Within DFT-r2SCAN, intermetallic Zr2Au3Zn3 in No. 160 is found to have an ε″ (interband, 0.5 eV) of 48, an ε″ (interband, 0.75 eV) of 33, an ε″ (interband, 1 eV) of 30, an ε″ (interband, 1.25 eV) of 31, an ε″ (interband, 1.5 eV) of 27 and an ε″ (interband, 2 eV) of 17.
Within DFT-r2SCAN, intermetallic Ba2MgAg3Ga4 in No. 115 is found to have an orbital-resolved DOS at E_F for Ba 5d (eV⁻¹ per Ba atom) of 0.79, an orbital-resolved DOS at E_F for Ag 4d (eV⁻¹ per Ag atom) of 0.081, an orbital-resolved DOS at E_F for Ga 4s (eV⁻¹ per Ga atom) of 0.050 and an orbital-resolved DOS at E_F for Ga 4p (eV⁻¹ per Ga atom) of 0.96.
Within DFT-r2SCAN, Dy2OSeF2 in No. 176 is found to have a mean Bader atomic volume of dysprosium of 13.7 Å³, a mean Bader atomic volume of oxygen of 11.8 Å³, a mean Bader atomic volume of selenium of 29.2 Å³ and a mean Bader atomic volume of fluorine of 12.4 Å³.
the cesium ruthenium oxide Cs2RuO3 in No. 190 was studied in r2SCAN+rVV10, where its theoretical minimum vertical gap between the valence and conduction bands equals 1.98 eV.
Within r2SCAN+rVV10, SrPd4Bi12 in Im-3 is found to have an orbital-resolved DOS at E_F for Sr 4d (eV⁻¹ per Sr atom) of 0.28, an orbital-resolved DOS at E_F for Pd 4d (eV⁻¹ per Pd atom) of 0.31, an orbital-resolved DOS at E_F for Bi 6s (eV⁻¹ per Bi atom) of 0.068 and an orbital-resolved DOS at E_F for Bi 6p (eV⁻¹ per Bi atom) of 0.50.
the yttrium indium selenide Y2InSe in No. 166 was studied in r2SCAN+rVV10, where its ρλ figure of merit along the worst transport axis equals 22.0 ×10⁻¹⁶ Ω m².
Within DFT-r2SCAN, the nickel zinc silicide Ni6Zn5Si in No. 71 is found to have an orbital-resolved DOS at E_F for Ni 3d (eV⁻¹ per Ni atom) of 0.44, an orbital-resolved DOS at E_F for Zn 3d (eV⁻¹ per Zn atom) of 0.009 and an orbital-resolved DOS at E_F for Si 3p (eV⁻¹ per Si atom) of 0.38.
Within DFT-r2SCAN, intermetallic Mg3InSn in No. 11 is found to have a theoretical electronic band gap E_g with SOC included of 0.00 eV.
Within DFT-r2SCAN, Tb(HCO2)3 in No. 160 (remark: 4f levels left out) is found to have a theoretical VBM–CBM gap of 4.58 eV.
WNa3O4F in No. 62 was studied in r2SCAN+SOC, where its spin-orbit-induced spin splitting in the valence band equals 0.00 meV, its valence-band linear Rashba/Dresselhaus spin-splitting coefficient equals 0.00 eV Å, its energy separation of the spin-split conduction bands equals 0.00 meV and its conduction-band spin-splitting coefficient α equals 0.00 eV Å.
intermetallic Au2PtAl in No. 99 was studied in DFT-r2SCAN, where its L* equals 84, its a* equals 6, its b* value equals 11 and its chroma C* equals 13.
Within DFT-r2SCAN, Y8CSe3S3 in No. 166 is found to have an Y–C nearest-neighbor distance of 2.52 Å, an Y–S nearest-neighbor distance of 2.71 Å and an Y–Se nearest-neighbor distance of 2.87 Å.
Within r2SCAN+rVV10 shifted to the HSE06 gap, the cesium cadmium scandium selenide CsCdScSe3 in No. 11 is found to have a long-wavelength limit of the optical refractive index n_∞ of 2.37, an electronic contribution to the dielectric constant of 5.61, a RI at 589 nm of 2.56, a Δn(λ → ∞) of 0.183, a Δn(589 nm) of 0.289 and a photon energy hν at the 1 per micron onset of direct absorption of 2.93 eV.
Within DFT-r2SCAN, intermetallic BaYbZn2Sn2 in No. 164 is found to have an electron occupation of the 3d subshell per zinc atom of 10, an E_F-referenced center of mass of the occupied Zn 3d partial DOS of -7.73 eV, an electron occupation of the 5s subshell per tin atom of 1.5, an E_F-referenced center of mass of the occupied Sn 5s partial DOS of -7.52 eV, an electron occupation of the 5p subshell per tin atom of 3.7 and an E_F-referenced center of mass of the occupied Sn 5p partial DOS of -2.25 eV.
Within r2SCAN+U, FeTi3Sn2P6O24 in No. 1 is found to have an energy separation to the next valence band of the same spin of 1.93 eV and a separation of the valence-band edges of the two spin channels of 1.53 eV.
the rubidium sodium beryllium fluoride RbNa2BeF6 in No. 15 was studied in DFT-r2SCAN, where its average volume per atom equals 18.1 Å³/atom.
Within DFT-r2SCAN, the scandium cobalt aluminum carbide ScCo2AlC in No. 63 is found to have a bare plasma frequency ω_pl of 3.24 eV, a Fermi velocity v_F (rms) of 3.06 ×10⁵ m/s, a figure of merit ρ_0λ of 15.0 ×10⁻¹⁶ Ω m², a lowest Drude plasma frequency of 2.75 eV, a largest principal plasma frequency of 3.55 eV and an electrical resistivity times electron mean free path (ρ·λ) for transport along the best axis of 12.6 ×10⁻¹⁶ Ω m².
the lanthanum ruthenium antimonide La5Ru2Sb in No. 140 was studied in DFT-r2SCAN, where its bare plasma frequency ω_pl equals 2.22 eV, its Fermi velocity v_F (rms) equals 2.53 ×10⁵ m/s, its figure of merit ρ_0λ equals 27.7 ×10⁻¹⁶ Ω m², its lowest Drude plasma frequency equals 2.12 eV, its largest principal plasma frequency equals 2.27 eV and its electrical resistivity times electron mean free path (ρ·λ) for transport along the best axis equals 26.8 ×10⁻¹⁶ Ω m².
Mn2YSi2C in No. 123 was studied in DFT-r2SCAN, where its reflectivity at 450 nm equals 47 %, its reflectivity at 550 nm equals 48 %, its reflectivity at 633 nm equals 51 % and its reflectivity at 650 nm equals 52 %.
Within DFT-r2SCAN, Dy3GaO6 in Cmc21 is found to have a shear modulus of 70.0 GPa, a Young's modulus E of 183 GPa, a Poisson ratio (ν) of 0.31, a theoretical density of 8.23 g/cm3, a bulk modulus B of 156 GPa and a universal anisotropy index A^U of 0.38.
Within DFT-r2SCAN, the yttrium gold silicide YAuSi in No. 47 is found to have a mean atoms-in-molecules (AIM) charge on Y of 1.81 e, a mean atoms-in-molecules (AIM) charge on Au of -1.49 e and a mean atoms-in-molecules (AIM) charge on Si of -0.32 e.
Within DFT-r2SCAN, NaLiP2O6 in C2/c is found to have an electron occupation of the 3p subshell per phosphorus atom of 1.2, a P 3p-band center vs. VBM (occupied states) of -5.32 eV, an electron occupation of the 2p subshell per oxygen atom of 5.1 and an O 2p-band center vs. VBM (occupied states) of -2.48 eV.
the rubidium uranium zirconium oxide Rb2UZrO6 in No. 225 was studied in DFT-r2SCAN, where its ΔE_f equals -3.08 eV per atom.
Within r2SCAN+rVV10, the titanium tantalum telluride Ti2TaTe6 in No. 12 is found to have a density of states at the Fermi energy of 0.49 per eV per atom.
Within DFT-HSE06, KCeVO5 in C2/c is found to have a theoretical minimum vertical gap between the valence and conduction bands of 3.93 eV, a theoretical electronic band gap E_g with SOC included of 3.85 eV and a theoretical smallest same-k valence-to-conduction gap with SOC of 3.85 eV.
the calcium silver germanide Ca3AgGe3 in No. 63 was studied in DFT-r2SCAN, where its real permittivity ε′ at 633 nm equals 4.6 and its imaginary permittivity ε″ at 633 nm equals 17.
the lanthanum rhodium silver antimonide La2Rh3AgSb4 in No. 115 was studied in DFT-r2SCAN, where its average volume per atom equals 22.5 Å³/atom.
the lithium calcium cerium chloride LiCaCeCl6 in No. 163 was studied in DFT-HSE06, where its largest unsigned sphere-projected magnetic moment among cerium sites equals 0.98 μB.
Within DFT-r2SCAN, the palladium indium telluride Pd8InTe2 in No. 12 is found to have a L* of 82, an a* of 0.00, a b* value of 4 and a chroma C* of 4.
Within DFT-r2SCAN, intermetallic SrNi2Zn in No. 166 is found to have an absolute value of the nuclear quadrupole coupling constant of nickel of 11.5 MHz, a highest-frequency Ni NQR line of 5.75 MHz, a V_zz(Zn) of 8.39 ×10²¹ V/m², an electric field gradient asymmetry η at the zinc nucleus of 0.00, an absolute value of the nuclear quadrupole coupling constant of zinc of 24.8 MHz and a highest-frequency Zn NQR line of 7.43 MHz.
Within DFT-r2SCAN, AgZnAl in P3m1 is found to have a L* of 91, an a* of 1, a b* value of -1 and a chroma C* of 1.
intermetallic Zr6Pd7Ga16 in No. 225 was studied in DFT-r2SCAN, where its unscreened Drude plasma frequency ħω_p equals 2.76 eV, its lowest plasmon energy ħω_pl equals 15.69 eV, its total solar absorptance of an opaque surface equals 43 %, its luminous transmittance of a 10 nm thick film equals 18 % and its average interband dielectric loss factor ε″ over the 800–2500 nm band equals 33.